Calculated properties

Pb3Mg3SSe5 (P3m1), +1.5% shear strain between [0001] and [1-100]
functional: PBEsol+D3
calculated E_g^dir: 0.964 eV

CO2 (Pnma), at 4 GPa
functional: rev-vdW-DF2
remark: doubtful: the pseudopotential, basis or grid may have caused an error
lowest q = 0 optical phonon frequency ν_opt (minus sign if imaginary): -51.87 cm^-1

AuCrTe2 (Cm, No. 8), at the lattice parameters of AgCrTe2
functional: r2SCAN
density of states N(E) averaged over approximately E_F ± 0.4 eV: 0.283 states/eV per atom
highest spin moment of any atom: 3.339 Bohr magnetons

NiRhTe (F-43m, No. 216)
functional: LDA
density of states N(E) averaged over approximately E_F ± 0.2 eV: 1.101 states/eV per atom
mean carrier speed at the Fermi energy: 3.714 10⁵ m/s

AgCaFTe (P4/nmm, No. 129), under uniaxial strain of -1% in the [001] direction
functional: HSE06
cell length a: 4.187 Å
cell parameter along the c axis: 9.559 Å
volumetric mass density: 5.837 g cm⁻³
average nearest-neighbour interatomic distance: 2.653 Å
minimum distance from Ca to its nearest neighbors: 2.416 Å
maximum distance from Ca to its first-shell neighbors: 2.416 Å

Mn2Rh4NiPd (Cmmm)
functional: PET-OMat-S (machine-learned potential)
lowest q = 0 optical phonon frequency ν_opt (minus sign if imaginary): 90.04 cm^-1

LaMg2O6Ta (R-3, No. 148)
functional: DD-RSH-CAM
calculated E_g^dir: 7.162 eV

CMo2PrSi2 (P4/mmm, No. 123), (001) plane strained biaxially by -2.25%
functional: r2SCAN
density of states N(E) averaged over approximately E_F ± 0.2 eV: 0.475 states/eV per atom
strain energy per atom: 23.85 meV/atom
average of the two in-plane principal stresses (tension taken as positive): -10.84 GPa

BaO6RuSb2Sr2 (P3m1, No. 156)
functional: OFR2
density of states N(E) averaged over approximately E_F ± 0.4 eV: 0.335 states/eV per atom

InSe3Y (R3m, No. 160)
functional: rev-vdW-DF2
hole effective mass (harmonic mean over directions): 0.467 m_e
VRH shear modulus G: 17.45 GPa
Hill-averaged Young's modulus: 44.79 GPa
elastic tensor component C11: 73.27 GPa
elastic tensor component C12: 25.98 GPa

Pb2CdSnTe4 (R3m)
functional: r2SCAN
hole effective mass (harmonic mean over directions): 0.247 m_e

ordered Hg0.75Zn0.25Te (Amm2, No. 38)
functional: WC
V/N: 32.2 Å3/atom

Ba2BiDyO6 (Fm-3m, No. 225), pressure: 6 GPa
functional: r2SCAN
magnetization M: 0.50 Bohr magnetons per atom

MgIn2Se4 (R-3m)
functional: HSE03
calculated E_g^dir: 1.173 eV

Cu3Pt4 (R3, No. 146), under uniaxial strain of -1.5% in the [1-100] direction
functional: MEAM (force field)
strain energy per atom: 1.437 meV/atom
applied uniaxial stress (σ > 0 for tension): -2.243 GPa

CCr2In (P6_3/mmc, No. 194), at the lattice parameters of V2InC
functional: PBEsol
average nearest-neighbour interatomic distance: 2.221 Å
average distance from the Cr site to its 3 nearest neighbors: 1.983 Å